First-principles data

ωB97M-V//r2SCAN+rVV10 gives the reaction O-H* + HfCpCl3 → O-HfCl3* + CpH (HfCpCl3 = trichloro(cyclopentadienyl)hafnium) on methylated amorphous SiO₂ with 2.8 Si-CH₃/nm² and 1.4 OH/nm² (model of SiOCH) (1.45 nm² periodic slab model) (remark: r2SCAN+rVV10 missed its lab check on barriers; one patch of a glass that a learned potential made; the slab may have a lower form) an activation barrier (from the adsorbed state) of 1.44 eV and a transition-state energy (relative to the separated reactants) of 0.56 eV.